Relaxed structures from a DFT study of a W vacancy near the interface of amorphous HfO2 on monolayer WSe2

They can include metastable forms and reference structures, such as a clean host or a free molecule. Learned potentials proposed many of the starting structures, and made any amorphous part.

A periodic cell (H8Hf50O104Se32W15), relaxed in HSE06+D3(BJ):
209
Lattice="13.1978 0 0 0 11.4296 0 0 0 20.1295" pbc="T T T"
Se 1.846 0.717 1.448
Se 0.323 3.526 1.547
Se 8.643 0.646 1.602
Se 11.892 0.654 1.566
Se 3.696 3.386 1.643
Se 6.993 3.476 1.585
Se 10.291 3.503 1.571
Se 2.005 6.278 1.589
Se 5.27 6.346 1.595
Se 8.629 6.404 1.569
Se 11.935 6.355 1.578
Se 0.371 9.205 1.578
Se 10.274 9.225 1.599
Se 6.933 9.287 1.695
Se 3.552 9.318 1.756
Se 5.243 0.576 1.914
W 1.924 2.49 3.181
W 8.664 2.554 3.244
W 11.92 2.553 3.23
W 3.641 5.339 3.244
W 0.346 5.389 3.249
W 6.995 5.403 3.2
W 10.285 5.416 3.216
W 2.025 8.18 3.211
W 11.927 8.249 3.238
W 0.32 11.124 3.226
W 5.425 2.571 3.342
W 5.277 8.213 3.312
W 8.63 8.284 3.258
W 10.286 11.127 3.257
W 7.077 11.204 3.356
Se 2.109 0.518 4.692
Se 11.929 0.657 4.901
Se 3.626 3.403 4.875
Se 0.358 3.479 4.896
Se 10.296 3.532 4.888
Se 7.082 3.567 4.905
Se 2.007 6.312 4.905
Se 5.32 6.261 4.855
Se 8.631 6.357 4.861
Se 11.911 6.354 4.906
Se 0.406 9.209 4.868
Se 3.736 9.157 4.902
Se 6.971 9.223 4.931
Se 10.296 9.213 4.911
Se 8.739 0.697 4.965
Se 5.527 0.776 5.148
H 5.791 6.674 7.074
O 5.425 3.47 7.237
H 2.801 5.701 7.212
H 8.49 7.014 7.336
H 0.403 0.344 7.503
O 3.531 6.104 7.69
O 0.153 10.855 7.683
O 0.96 2.109 7.763
O 10.992 2.507 7.815
O 6.133 6.314 7.899
Hf 5.977 1.717 7.98
O 8.401 7.714 7.991
O 2.815 9.408 8.202
O 4.032 0.989 8.272
O 7.983 1.353 8.416
O 13.096 5.051 8.477
Hf 12.696 3.176 8.615
O 1.054 7.677 8.556
Hf 5 4.699 8.732
O 11.942 8.634 8.903
O 6.037 11.163 8.894
O 10.68 6.397 9.019
Hf 2.408 1.911 9.076
Hf 3.016 7.542 9.106
Hf 0.664 9.655 9.096
O 3.163 3.83 9.155
Hf 9.912 2.023 9.328
Hf 10.008 8.258 9.306
O 5.02 8.563 9.302
Hf 4.09 10.508 9.266
Hf 6.825 7.487 9.48
O 5.84 2.91 9.645
O 8.775 3.743 9.591
Hf 12.738 6.7 9.553
O 9.859 11.213 9.7
O 8.108 9.2 9.835
O 2.111 11.422 9.815
Hf 7.8 11.235 9.852
O 0.831 2.911 10.232
O 6.512 5.466 10.199
O 4.143 6.122 10.188
O 11.727 1.341 10.274
O 11.303 3.649 10.317
Hf 9.918 5.184 10.578
O 1.672 6.233 10.613
O 2.247 9.051 10.629
O 8.8 7.043 10.714
O 13.037 10.578 10.909
Hf 7.277 3.333 10.996
Hf 2.341 4.335 11.026
O 8.367 1.453 11.059
O 3.188 2.157 11.116
O 13.128 8.011 11.192
O 10.49 8.985 11.213
O 4.325 10.774 11.326
Hf 11.142 11.111 11.327
O 11.559 6.079 11.382
O 6.389 7.854 11.566
O 7.084 10.498 11.678
Hf 12.617 2.627 11.802
Hf 1.663 10.977 11.829
Hf 5.235 6.078 11.894
O 8.825 4.363 12.09
Hf 1.73 7.726 12.124
Hf 8.456 8.756 12.062
O 6.281 1.899 12.271
Hf 4.38 1.277 12.396
O 0.855 4.203 12.391
O 3.747 4.724 12.381
O 6.301 4.426 12.538
O 3.828 7.819 12.465
Hf 5.284 9.372 12.598
O 0.744 1.232 12.656
O 11.254 1.225 12.743
Hf 11.706 7.646 12.654
O 9.377 10.665 12.879
Hf 7.635 0.525 13.108
O 1.355 9.476 13.175
O 2.934 0.169 13.319
O 11.752 3.694 13.326
O 9.745 8.064 13.512
O 0.45 7.018 13.558
O 5.598 11.296 13.608
O 7.147 8.933 13.691
O 11.932 9.49 13.697
O 8.562 2.254 13.768
Hf 7.859 4.231 13.911
O 3.691 2.475 13.963
Hf 13.188 5.019 14.121
O 7.989 6.227 14.109
O 11.427 6.192 14.143
O 5.254 6.321 14.066
Hf 10.524 2.384 14.256
Hf 1.876 1.541 14.447
Hf 4.327 4.348 14.409
O 2.753 5.577 14.641
O 4.818 9 14.632
O 0.663 3.108 14.839
Hf 10.258 10.016 14.775
O 6.273 3.875 15.086
O 9.6 4.25 15.138
Hf 6.643 7.546 15.086
Hf 0.359 9.412 15.08
O 7.688 11.369 15.099
Hf 9.75 6.494 15.165
O 10.223 0.639 15.298
Hf 3.524 7.281 15.278
O 1.244 11.245 15.442
Hf 5.636 10.746 15.552
O 2.066 8.572 15.783
O 10.188 8.344 15.948
O 11.94 10.315 16.034
O 11.493 2.593 16.108
O 13.138 5.179 16.144
O 7.963 6.879 16.445
O 5.216 7.107 16.429
O 2.289 2.082 16.464
O 4.257 3.955 16.519
O 6.087 1.135 16.648
O 6.675 9.37 16.606
O 12.917 8.01 16.831
O 4.031 11.081 16.81
Hf 8.311 0.77 16.933
O 8.144 2.85 16.889
Hf 0.241 3.221 16.901
Hf 11.401 0.575 17.138
Hf 6.215 3.397 17.08
O 10.192 5.825 17.093
O 2.982 6.608 17.118
O 9.618 10.602 17.162
Hf 10.097 3.717 17.271
Hf 1.952 0.166 17.407
O 0.087 1.193 17.588
Hf 1.69 8.013 17.849
Hf 10.787 8.917 17.809
Hf 12.381 6.136 17.892
O 9.972 1.677 17.998
O 6.466 5.149 18.047
Hf 3.23 3.119 18.069
O 11.908 4.106 18.164
O 1.441 3.781 18.349
Hf 8.177 6.441 18.32
Hf 4.753 6.491 18.255
O 1.395 9.96 18.294
Hf 5.095 0.503 18.416
O 7.329 0.05 18.543
O 8.865 8.385 18.624
Hf 7.071 9.437 18.556
O 5.247 2.573 18.661
O 11.747 10.546 18.711
O 3.137 1.141 18.768
O 9.01 4.586 18.942
O 0.794 6.628 18.889
O 11.265 7.405 18.924
O 6.474 7.496 18.94
H 12.692 10.421 18.898
O 3.607 8.077 18.995
O 3.659 4.955 19.155
H 2.74 5.265 19.239
H 4.092 8.903 19.236
O 5.278 10.111 19.194
H 8.487 4.005 19.502

A periodic cell (H8Hf50O104Se32W15, net moment 2 μB), relaxed in HSE06+D3(BJ):
209
Lattice="13.1978 0 0 0 11.4296 0 0 0 20.1295" pbc="T T T"
Se 1.874 0.696 1.539
Se 11.851 0.705 1.544
Se 0.344 3.531 1.55
Se 8.625 0.67 1.605
Se 6.992 3.507 1.588
Se 10.291 3.528 1.566
Se 2.034 6.308 1.564
Se 5.294 6.336 1.579
Se 8.638 6.413 1.568
Se 11.944 6.385 1.562
Se 0.414 9.238 1.573
Se 6.997 9.296 1.633
Se 10.297 9.258 1.58
Se 3.684 3.408 1.678
Se 3.659 9.319 1.769
Se 5.232 0.634 1.86
W 8.661 2.586 3.24
W 11.914 2.582 3.231
W 0.363 5.428 3.229
W 6.995 5.426 3.21
W 10.3 5.438 3.208
W 2.045 8.17 3.227
W 5.371 8.233 3.233
W 8.656 8.311 3.239
W 11.944 8.287 3.216
W 0.298 11.204 3.178
W 10.294 11.156 3.247
W 1.908 2.571 3.27
W 5.429 2.581 3.331
W 3.652 5.385 3.251
W 7.055 11.174 3.339
Se 2.058 0.661 4.752
Se 3.689 9.237 4.799
Se 0.428 9.262 4.834
Se 8.716 0.706 4.939
Se 11.931 0.692 4.907
Se 3.646 3.461 4.9
Se 0.315 3.559 4.915
Se 7.077 3.582 4.909
Se 10.292 3.56 4.888
Se 2.008 6.327 4.911
Se 5.326 6.338 4.857
Se 8.651 6.384 4.852
Se 11.926 6.398 4.886
Se 6.998 9.222 4.913
Se 10.316 9.24 4.897
Se 5.5 0.752 5.119
H 5.807 6.644 7.067
O 5.429 3.459 7.243
H 2.778 5.649 7.264
H 8.486 7.014 7.333
H 0.397 0.336 7.508
O 3.523 6.083 7.689
O 0.147 10.848 7.688
O 0.958 2.106 7.763
O 10.989 2.499 7.815
O 6.132 6.296 7.905
Hf 5.975 1.703 7.977
O 8.394 7.709 7.993
O 2.818 9.397 8.193
O 4.027 0.979 8.271
O 7.98 1.34 8.417
O 13.095 5.044 8.475
Hf 12.691 3.17 8.616
O 1.053 7.667 8.556
Hf 5.001 4.686 8.739
O 11.938 8.624 8.904
O 6.032 11.154 8.898
O 10.675 6.387 9.019
Hf 2.405 1.902 9.077
Hf 3.018 7.533 9.102
Hf 0.66 9.644 9.098
O 3.161 3.822 9.161
Hf 9.906 2.011 9.325
Hf 10.003 8.249 9.308
O 5.02 8.556 9.297
Hf 4.086 10.498 9.266
Hf 6.819 7.475 9.482
O 5.837 2.893 9.647
O 8.772 3.732 9.593
Hf 12.734 6.691 9.552
O 9.854 11.2 9.701
O 8.103 9.19 9.84
O 2.107 11.412 9.814
Hf 7.795 11.226 9.855
O 0.826 2.899 10.233
O 6.512 5.447 10.207
O 4.155 6.127 10.186
O 11.719 1.33 10.277
O 11.302 3.641 10.317
Hf 9.914 5.174 10.578
O 1.677 6.22 10.613
O 2.249 9.039 10.624
O 8.797 7.032 10.715
O 13.035 10.568 10.909
Hf 7.272 3.323 10.999
Hf 2.333 4.321 11.032
O 8.364 1.443 11.06
O 3.183 2.145 11.117
O 13.129 8 11.189
O 10.488 8.975 11.214
O 4.321 10.764 11.329
Hf 11.139 11.1 11.328
O 11.556 6.07 11.38
O 6.385 7.845 11.568
O 7.08 10.49 11.683
Hf 12.611 2.616 11.803
Hf 1.661 10.969 11.829
Hf 5.234 6.069 11.898
O 8.82 4.356 12.091
Hf 1.732 7.715 12.122
Hf 8.452 8.747 12.064
O 6.278 1.889 12.274
Hf 4.378 1.267 12.397
O 0.848 4.191 12.393
O 3.742 4.719 12.38
O 6.294 4.414 12.546
O 3.825 7.812 12.473
Hf 5.281 9.365 12.604
O 0.741 1.222 12.656
O 11.252 1.211 12.747
Hf 11.706 7.636 12.652
O 9.374 10.655 12.881
Hf 7.631 0.517 13.112
O 1.355 9.465 13.173
O 2.931 0.161 13.321
O 11.745 3.683 13.326
O 9.745 8.058 13.514
O 0.45 7.004 13.553
O 5.593 11.287 13.614
O 7.147 8.924 13.693
O 11.934 9.481 13.695
O 8.56 2.246 13.768
Hf 7.858 4.225 13.914
O 3.689 2.468 13.963
Hf 13.181 5.009 14.121
O 7.988 6.221 14.11
O 11.424 6.183 14.142
O 5.254 6.316 14.07
Hf 10.52 2.372 14.258
Hf 1.874 1.533 14.448
Hf 4.329 4.339 14.41
O 2.757 5.569 14.647
O 4.818 8.993 14.639
O 0.659 3.099 14.839
Hf 10.262 10.005 14.771
O 6.274 3.869 15.092
O 9.598 4.241 15.14
Hf 6.642 7.54 15.091
Hf 0.36 9.405 15.081
O 7.679 11.369 15.105
Hf 9.749 6.487 15.168
O 10.216 0.628 15.303
Hf 3.525 7.275 15.281
O 1.244 11.238 15.442
Hf 5.633 10.742 15.562
O 2.068 8.568 15.784
O 10.187 8.339 15.95
O 11.939 10.309 16.031
O 11.491 2.583 16.108
O 13.134 5.171 16.142
O 7.963 6.87 16.448
O 5.215 7.101 16.435
O 2.287 2.074 16.465
O 4.255 3.945 16.519
O 6.676 9.366 16.609
O 6.081 1.131 16.66
O 12.923 8.003 16.827
O 4.029 11.076 16.822
Hf 8.308 0.764 16.94
O 8.142 2.843 16.893
Hf 0.238 3.212 16.901
Hf 11.399 0.566 17.142
Hf 6.212 3.39 17.085
O 10.196 5.817 17.093
O 2.982 6.608 17.123
O 9.616 10.598 17.178
Hf 10.095 3.71 17.272
Hf 1.956 0.159 17.407
O 0.086 1.185 17.591
Hf 10.779 8.911 17.813
Hf 12.38 6.128 17.89
Hf 1.687 8.008 17.85
O 9.972 1.672 18.001
Hf 3.228 3.112 18.07
O 6.461 5.143 18.052
O 11.907 4.099 18.165
O 1.438 3.778 18.347
Hf 8.171 6.433 18.324
Hf 4.751 6.487 18.262
O 1.392 9.956 18.298
Hf 5.094 0.5 18.434
O 7.323 0.045 18.55
O 8.864 8.375 18.625
Hf 7.074 9.432 18.563
O 5.241 2.573 18.667
O 11.757 10.534 18.708
O 3.129 1.137 18.777
O 9.007 4.579 18.941
O 0.792 6.622 18.89
O 11.265 7.397 18.921
O 6.472 7.492 18.94
H 12.706 10.402 18.879
O 3.602 8.071 19.016
O 3.653 4.949 19.156
H 2.733 5.257 19.232
H 4.1 8.901 19.223
O 5.272 10.097 19.193
H 8.487 4 19.503

A periodic cell (H8Hf50O104Se32W15, charge -1, net moment 1 μB), relaxed in HSE06+D3(BJ):
209
Lattice="13.1978 0 0 0 11.4296 0 0 0 20.1295" pbc="T T T"
Se 1.793 0.752 1.434
Se 0.303 3.548 1.542
Se 8.603 0.65 1.611
Se 11.856 0.682 1.558
Se 6.977 3.489 1.573
Se 10.273 3.517 1.562
Se 2.007 6.301 1.594
Se 5.265 6.359 1.602
Se 8.619 6.41 1.56
Se 11.928 6.38 1.565
Se 0.393 9.231 1.583
Se 10.278 9.245 1.594
Se 3.675 3.391 1.652
Se 6.946 9.284 1.664
Se 3.579 9.37 1.807
Se 5.192 0.594 1.902
W 1.885 2.529 3.196
W 8.645 2.574 3.234
W 11.897 2.574 3.224
W 0.332 5.411 3.241
W 3.636 5.351 3.248
W 6.983 5.407 3.196
W 10.28 5.43 3.204
W 2.052 8.193 3.226
W 8.63 8.297 3.245
W 11.93 8.269 3.228
W 0.294 11.169 3.205
W 5.423 2.559 3.323
W 5.32 8.245 3.3
W 10.271 11.148 3.25
W 7.042 11.158 3.358
Se 2.079 0.572 4.679
Se 5.32 6.29 4.85
Se 8.627 6.367 4.847
Se 0.415 9.243 4.848
Se 8.704 0.702 4.946
Se 11.907 0.68 4.896
Se 3.613 3.405 4.864
Se 0.322 3.515 4.898
Se 10.275 3.55 4.88
Se 7.066 3.57 4.898
Se 1.998 6.318 4.902
Se 11.9 6.38 4.895
Se 6.988 9.203 4.939
Se 10.296 9.229 4.899
Se 3.726 9.116 4.955
Se 5.49 0.756 5.139
H 2.922 5.801 7.058
H 5.852 6.646 7.062
O 5.433 3.458 7.239
H 8.505 7.049 7.32
H 0.426 0.327 7.486
O 3.564 6.106 7.706
O 0.173 10.845 7.69
O 0.976 2.084 7.759
O 10.979 2.534 7.795
O 6.173 6.304 7.906
Hf 5.986 1.7 7.952
O 8.425 7.725 8.002
O 2.829 9.393 8.22
O 4.05 0.971 8.283
O 7.989 1.354 8.418
O 13.098 5.022 8.505
Hf 12.704 3.138 8.601
O 1.067 7.663 8.552
Hf 5.023 4.689 8.724
O 11.96 8.627 8.912
O 6.053 11.147 8.899
O 10.698 6.385 9.038
Hf 2.424 1.897 9.075
O 3.191 3.805 9.145
Hf 3.023 7.521 9.108
Hf 0.686 9.644 9.093
Hf 9.918 2.035 9.308
Hf 10.032 8.246 9.318
O 5.035 8.538 9.328
Hf 4.105 10.495 9.277
Hf 6.85 7.486 9.486
O 5.865 2.907 9.64
O 8.781 3.751 9.6
Hf 12.761 6.681 9.561
O 9.869 11.236 9.682
O 2.133 11.41 9.825
O 8.137 9.205 9.856
Hf 7.807 11.241 9.858
O 11.8 1.34 10.17
O 0.864 2.916 10.217
O 6.516 5.485 10.206
O 4.119 6.07 10.205
O 11.3 3.63 10.323
Hf 9.934 5.176 10.598
O 1.667 6.227 10.607
O 2.261 9.037 10.638
O 8.826 7.042 10.73
O 13.056 10.565 10.902
Hf 7.287 3.322 11
Hf 2.38 4.341 11.004
O 8.368 1.453 11.062
O 3.212 2.15 11.117
O 13.143 8.002 11.201
O 10.515 8.999 11.222
O 4.339 10.765 11.337
Hf 11.173 11.137 11.267
O 11.581 6.063 11.397
O 6.414 7.851 11.585
O 7.089 10.5 11.689
Hf 12.65 2.635 11.766
Hf 1.678 10.95 11.84
Hf 5.249 6.075 11.897
O 8.842 4.349 12.109
Hf 1.75 7.715 12.132
Hf 8.481 8.772 12.072
O 6.292 1.9 12.298
Hf 4.388 1.274 12.409
O 0.889 4.19 12.378
O 3.769 4.708 12.387
O 6.324 4.431 12.534
O 3.852 7.809 12.473
O 0.742 1.21 12.645
O 11.232 1.274 12.618
Hf 5.311 9.374 12.605
Hf 11.73 7.638 12.662
O 9.377 10.652 12.896
Hf 7.645 0.519 13.135
O 1.382 9.449 13.179
O 2.941 0.16 13.326
O 11.771 3.696 13.296
O 9.769 8.065 13.53
O 0.463 7.002 13.555
O 5.603 11.288 13.622
O 7.188 8.942 13.712
O 8.59 2.242 13.788
O 11.98 9.449 13.752
Hf 7.859 4.215 13.924
O 3.687 2.465 13.975
Hf 0.007 5.004 14.1
O 7.995 6.213 14.133
O 5.271 6.311 14.076
Hf 10.558 2.377 14.214
O 11.435 6.181 14.151
Hf 1.863 1.52 14.448
Hf 4.311 4.342 14.412
O 2.749 5.588 14.618
O 4.863 8.994 14.635
O 0.642 3.077 14.818
Hf 10.296 9.96 14.778
O 7.662 0.025 15.137
O 10.494 0.565 15.12
O 6.258 3.853 15.085
O 9.603 4.244 15.146
Hf 6.652 7.547 15.091
Hf 0.388 9.342 15.136
Hf 9.76 6.477 15.18
Hf 3.553 7.287 15.266
O 1.21 11.243 15.443
Hf 5.619 10.762 15.58
O 2.2 8.652 15.777
O 10.199 8.304 15.997
O 11.468 2.6 16.096
O 13.142 5.136 16.111
O 11.955 10.172 16.17
O 5.228 7.123 16.441
O 2.265 2.082 16.463
O 4.23 3.966 16.524
O 7.958 6.899 16.469
O 6.049 1.145 16.708
O 13.137 7.857 16.659
O 6.648 9.417 16.663
O 4.008 11.099 16.821
O 8.105 2.864 16.916
Hf 0.218 3.207 16.89
Hf 8.229 0.782 17.022
O 9.56 10.647 16.992
Hf 11.393 0.567 17.052
Hf 6.176 3.392 17.087
O 10.175 5.819 17.108
O 2.991 6.58 17.089
Hf 10.084 3.722 17.265
Hf 1.915 0.151 17.404
O 0.055 1.177 17.575
Hf 12.407 6.163 17.817
Hf 1.718 7.99 17.829
O 9.946 1.649 17.936
Hf 10.617 8.99 17.865
O 6.45 5.147 18.045
Hf 3.189 3.121 18.074
O 11.897 4.123 18.132
O 1.402 3.775 18.346
Hf 8.132 6.429 18.339
Hf 4.727 6.464 18.253
O 1.375 9.931 18.254
Hf 5.032 0.518 18.465
O 7.29 0.043 18.62
Hf 6.965 9.43 18.637
O 5.2 2.59 18.676
O 8.801 8.418 18.668
O 3.087 1.146 18.773
O 11.338 7.497 18.823
O 11.545 10.639 18.756
O 8.99 4.589 18.941
O 0.789 6.616 18.866
O 6.436 7.475 18.959
O 3.598 8.036 19.008
H 12.451 10.521 19.068
O 3.621 4.948 19.157
O 5.186 10.112 19.218
H 2.709 5.268 19.276
H 4.054 8.866 19.283
H 8.496 4.017 19.536

A periodic cell (H8Hf50O104Se32W15, charge -1, net moment 3 μB), relaxed in HSE06+D3(BJ):
209
Lattice="13.1978 0 0 0 11.4296 0 0 0 20.1295" pbc="T T T"
Se 1.885 0.651 1.565
Se 8.628 0.681 1.593
Se 11.866 0.689 1.57
Se 0.333 3.517 1.562
Se 6.977 3.516 1.584
Se 10.281 3.523 1.569
Se 2.002 6.325 1.59
Se 5.252 6.339 1.58
Se 8.609 6.418 1.56
Se 11.918 6.376 1.57
Se 0.354 9.218 1.575
Se 6.952 9.307 1.637
Se 10.265 9.261 1.588
Se 3.658 3.398 1.686
Se 3.606 9.332 1.746
Se 5.241 0.648 1.859
W 8.647 2.588 3.238
W 11.901 2.581 3.241
W 0.338 5.411 3.237
W 6.968 5.436 3.204
W 10.267 5.436 3.206
W 1.966 8.213 3.242
W 5.306 8.24 3.225
W 8.62 8.312 3.232
W 11.903 8.279 3.228
W 0.289 11.141 3.214
W 1.891 2.531 3.275
W 5.418 2.595 3.33
W 3.627 5.379 3.254
W 7.058 11.209 3.327
W 10.269 11.162 3.251
Se 2.065 0.616 4.75
Se 8.618 6.393 4.848
Se 3.655 9.274 4.795
Se 8.706 0.717 4.946
Se 11.912 0.682 4.911
Se 3.625 3.45 4.898
Se 0.305 3.541 4.923
Se 7.065 3.596 4.902
Se 10.27 3.561 4.886
Se 1.98 6.338 4.904
Se 5.296 6.349 4.852
Se 11.891 6.382 4.887
Se 0.358 9.23 4.879
Se 6.946 9.234 4.887
Se 10.268 9.24 4.898
Se 5.497 0.767 5.119
H 2.905 5.771 7.084
H 5.857 6.642 7.062
O 5.446 3.455 7.244
H 8.503 7.053 7.316
H 0.425 0.324 7.49
O 3.568 6.1 7.699
O 0.175 10.841 7.695
O 0.98 2.082 7.759
O 10.981 2.532 7.795
O 6.176 6.299 7.906
Hf 5.99 1.696 7.956
O 8.425 7.725 8.002
O 2.842 9.383 8.207
O 4.054 0.966 8.28
O 7.992 1.348 8.42
O 13.103 5.018 8.506
Hf 12.707 3.135 8.599
O 1.071 7.658 8.552
Hf 5.028 4.685 8.728
O 11.962 8.623 8.912
O 6.055 11.143 8.902
O 10.7 6.381 9.037
Hf 2.428 1.891 9.074
O 3.195 3.801 9.145
Hf 3.027 7.516 9.107
Hf 0.688 9.637 9.095
Hf 9.921 2.03 9.308
Hf 10.033 8.242 9.318
O 5.04 8.534 9.328
Hf 4.107 10.488 9.274
Hf 6.853 7.482 9.487
O 5.867 2.9 9.645
O 8.784 3.746 9.601
Hf 12.763 6.677 9.56
O 9.872 11.232 9.683
O 2.136 11.401 9.819
O 8.139 9.201 9.86
Hf 7.81 11.236 9.861
O 11.803 1.335 10.169
O 0.867 2.912 10.216
O 6.52 5.479 10.206
O 4.124 6.069 10.205
O 11.304 3.625 10.323
Hf 9.937 5.172 10.599
O 1.671 6.221 10.607
O 2.269 9.029 10.63
O 8.829 7.037 10.73
O 13.061 10.561 10.902
Hf 7.29 3.316 11.002
Hf 2.381 4.336 11.004
O 8.37 1.448 11.064
O 3.212 2.139 11.116
O 13.147 7.999 11.198
O 10.518 8.995 11.222
O 4.336 10.759 11.339
Hf 11.177 11.133 11.267
O 11.585 6.059 11.396
O 6.416 7.846 11.586
O 7.089 10.496 11.691
Hf 12.653 2.631 11.765
Hf 1.685 10.95 11.838
Hf 5.252 6.07 11.897
O 8.846 4.344 12.11
Hf 1.753 7.712 12.13
Hf 8.483 8.768 12.073
O 6.294 1.897 12.301
Hf 4.391 1.269 12.412
O 0.891 4.185 12.378
O 3.774 4.7 12.384
O 6.328 4.427 12.534
O 3.854 7.805 12.475
O 0.746 1.206 12.644
O 11.235 1.27 12.617
Hf 5.314 9.371 12.607
Hf 11.734 7.634 12.661
O 9.378 10.647 12.897
Hf 7.646 0.514 13.138
O 1.385 9.447 13.174
O 2.944 0.156 13.329
O 11.774 3.692 13.296
O 9.773 8.06 13.529
O 0.466 6.999 13.552
O 5.604 11.283 13.624
O 7.191 8.938 13.713
O 8.593 2.238 13.789
O 11.983 9.445 13.751
Hf 7.861 4.211 13.925
O 3.688 2.461 13.976
Hf 0.011 5.001 14.1
O 7.997 6.209 14.132
O 11.439 6.178 14.15
O 5.273 6.306 14.075
Hf 10.561 2.373 14.213
Hf 1.864 1.515 14.449
Hf 4.311 4.338 14.412
O 2.748 5.584 14.611
O 4.866 8.991 14.636
O 0.644 3.072 14.818
Hf 10.299 9.956 14.778
O 7.66 0.026 15.141
O 10.501 0.56 15.117
O 6.259 3.847 15.085
O 9.605 4.241 15.146
Hf 6.654 7.544 15.092
Hf 0.39 9.339 15.134
Hf 9.763 6.473 15.179
Hf 3.554 7.282 15.261
O 1.21 11.24 15.444
Hf 5.619 10.759 15.585
O 2.203 8.65 15.772
O 10.197 8.301 15.997
O 11.469 2.596 16.096
O 13.145 5.131 16.11
O 11.956 10.167 16.171
O 5.228 7.117 16.437
O 2.267 2.078 16.464
O 4.229 3.966 16.525
O 7.959 6.893 16.469
O 6.048 1.142 16.716
O 13.141 7.852 16.652
O 6.648 9.413 16.664
O 4.008 11.099 16.827
O 8.105 2.861 16.917
Hf 0.218 3.202 16.89
Hf 8.228 0.779 17.027
O 9.56 10.645 16.988
Hf 11.395 0.563 17.052
Hf 6.175 3.387 17.086
O 10.179 5.816 17.106
O 2.989 6.571 17.082
Hf 10.084 3.719 17.264
Hf 1.919 0.146 17.404
O 0.056 1.173 17.577
Hf 12.408 6.16 17.814
Hf 1.72 7.985 17.823
O 9.946 1.645 17.935
Hf 10.613 8.987 17.865
O 6.45 5.142 18.044
Hf 3.187 3.119 18.075
O 11.898 4.12 18.131
Hf 4.724 6.455 18.247
O 1.4 3.771 18.348
Hf 8.129 6.425 18.339
O 1.377 9.926 18.253
Hf 5.032 0.52 18.475
O 7.289 0.037 18.625
Hf 6.963 9.425 18.64
O 5.196 2.591 18.677
O 8.799 8.413 18.667
O 3.083 1.143 18.781
O 11.342 7.498 18.82
O 11.539 10.637 18.756
O 8.992 4.588 18.942
O 0.79 6.615 18.862
O 6.432 7.469 18.956
O 3.603 8.037 18.988
H 12.441 10.518 19.078
O 3.618 4.943 19.16
O 5.18 10.107 19.215
H 2.708 5.264 19.286
H 4.065 8.868 19.254
H 8.501 4.015 19.539
